First-principles data

PET-MAD-S 1.6 (machine-learned potential) predicts that CoO₂Pt delafossite (under biaxial strain of +2.4% in the (0001) plane, other dimensions fixed) (remark: without LO-TO splitting) has a highest-frequency Γ mode without LO–TO splitting of 684 cm⁻¹. In experiments on unstrained CoO2Pt (delafossite, R-3m), the highest zone-centre phonon is 728 cm⁻¹ (A1g, highest of Raman-active modes only, Raman scattering).
DFT-HSE06 gives La2Pd3Ge (R-3m) a calculated bandgap energy of 0.00 eV.
DFT-PBEsol gives HfN₆Zr₅ (P4/mmm) a cell parameter a of 3.210 angstrom, a lattice parameter c of 13.66 angstrom, a ρ of 8.480 g cm⁻³ and an avg. NN distance rNN of 2.263 angstrom.
DFT-r2SCAN predicts that NiIrCo2 (F222) has an electronic density of states near the Fermi level (within about 0.4 eV) of 0.783 states/eV per atom, a DOS spin polarization near EF of -42.25 %, a highest Γ-point phonon frequency of the simulation cell of 256.9 cm⁻¹, a maximum site-projected spin moment of 2.053 μB and a mixing energy relative to IrCo and NiCo in the I41/amd structure of -31.10 meV atom⁻¹.
DFT-PBEsol gives ordered Cs₀.₅Rb₀.₅LiTe (P4mm) a bulk modulus B of 18 GPa.
DFT-PBEsol gives Al2Se3 (Imm2) a calculated bandgap energy of 1.39 eV. Measurements on Al2Se3 (wurtzite, P63mc) find a band gap of 3.1 eV (298 K).
DFT-PBEsol predicts that ZrGe (Fm-3m) has a bulk modulus B of 120 GPa.
DFT-r2SCAN predicts that AgAuBInS₄ (I4̄) has a ΔEf of -0.38 eV atom⁻¹.
r2SCAN-L predicts that GaLi₃ (Fm3̄m) has a ΔEf of -0.24 eV atom⁻¹.
PET-OMat-S (machine-learned potential) gives Br₅ClCs₂Pb (I4mm) a V/N of 39.9 Å^3/atom.
DFT-r2SCAN gives barium triselenide (Cmcm) a ΔEf of -1.18 eV atom⁻¹.
DFT-r2SCAN gives Mo₅Ta (Cmmm) (at p = 5 GPa) a V/N of 15.7 Å^3/atom.
DFT-r2SCAN gives InPd (P6/mmm) a ρλ along the c-axis of 6.923 10⁻¹⁶ Ω m² and a ΔE (vs. P213 phase) of 23.01 meV atom⁻¹.
DFT-PBEsol gives BaLi₄P₂ (R3̄m) a C13 of 13.37 GPa, a C33 of 97.21 GPa, a C44 of 26.33 GPa, a Poisson's ratio (Voigt–Reuss–Hill average) of 0.188, a polycrystalline longitudinal sound velocity of 5.451 km s⁻¹ and an aggregate shear-wave velocity VS of 3.379 km s⁻¹.
DFT-r2SCAN predicts that Hf2Pt2GeSn (R3m) has a static k value of 19.0.
DFT-HSE06 gives C15 Co₂Zr (+0.8% uniaxial deformation along [001]) an electronic density of states near the Fermi level (within about 0.2 eV) of 0.868 states/eV per atom.
optB88-vdW gives AgAlCu₂ (P6̄m2) an electronic density of states near the Fermi level (within about 0.2 eV) of 0.210 states/eV per atom and a ⟨vF⟩ of 9.807 10⁵ m/s.
DFT-r2SCAN predicts that ordered Ca₂SiSe₃.₅S₀.₅ (Pm) (biaxially strained by +1.6% in the (100) plane) has an orientationally averaged electronic relative permittivity εr,∞ of 5.276 and a zero-frequency electronic refractive index (directional average) of 2.297.
MS0 gives indium arsenate (I4₁/amd) a V/N of 12.3 Å^3/atom.
DFT-r2SCAN gives As₂Ba₃Br₃PSr₃ (Cm) a static k value of 12.3.
DFT-PBEsol predicts that CHfTi₂ (P6₃/mmc) (in the unit cell of Ti₂AlC) has an electronic density of states near the Fermi level (within about 0.2 eV) of 0.579 states/eV per atom.
DFT-r2SCAN gives Mg2YSbO6 (R-3) (on the lattice of Mg2BiSbO6) a calculated bandgap energy of 4.24 eV.
r2SCAN+rVV10 gives Ba₂CoFeMn₂P₄ (C222) (remark: doubtful: a missing or small moment may come from starting with too little spin, or none) a ΔEf of -0.79 eV atom⁻¹.
r2SCAN+D3(BJ) gives γ-InSe (R3m) (+1.5% uniaxial strain along [1-100]) a strain-induced change in total energy of 1.201 meV atom⁻¹ and a σ_uniaxial (tensile > 0) of 0.892 GPa.
DFT-HSE06 gives Ge₄NiPd₄PtRu₂ (I4̄2m) an electronic density of states near the Fermi level (within about 0.4 eV) of 0.452 states/eV per atom and a highest Γ-point phonon frequency of the simulation cell of 306.4 cm⁻¹.
DFT-PBEsol predicts that Al₃Nb₂Pt (P6₃/mmc) has a C33 of 339.4 GPa, a C44 of 106.3 GPa, a Poisson's ratio (Voigt–Reuss–Hill average) of 0.247, a polycrystalline longitudinal sound velocity of 6.242 km s⁻¹, an aggregate shear-wave velocity VS of 3.616 km s⁻¹ and a Debye temperature derived from elastic moduli of 480.3 K.
PBE0 gives β-lithium antimonide a calculated bandgap energy of 1.77 eV. As measured, it has a band gap of 1.25 eV (β).
HISS gives AgAl₂CuS₄ (I4̄2m) a lowest ω_opt(Γ) (< 0 if imaginary) of 77.32 cm⁻¹.
DFT-PBEsol predicts that AlPd₂Pt (P4/mmm) has a Debye temperature derived from elastic moduli of 316.4 K.
LAK gives Al₃Pd₂Rh (P3̄m1) (remark: doubtful: it includes the strain energy of another functional's geometry) a ΔEf of -0.83 eV atom⁻¹.
DFT-PBEsol predicts that AlGaN₃Sc (P3̄m1) (remark: without LO-TO splitting) has a highest-frequency Γ mode without LO–TO splitting of 742 cm⁻¹.
DFT (LDA) gives Cu₃NiP₄Ru₄ (P4̄3m) (remark: doubtful) an electronic density of states near the Fermi level (within about 0.4 eV) of 0.416 states/eV per atom.